1. titanium disilicide (Fddd, no. 70), Ga randomly substituted for Si, 2.9 defects per 100 lattice sites, i.e. 4% of the Si sublattice: DFT-PBEsol typical Ga–Ga NN distance 4.81 angstrom, typical interatomic distance from gallium to the closest titanium atom 2.58 angstrom, typical interatomic distance from gallium to the closest silicon atom 2.56 angstrom, typical Ti–Ti NN distance 3.15 angstrom, typical interatomic distance from titanium to the closest silicon atom 2.54 angstrom, typical Si–Si NN distance 2.52 angstrom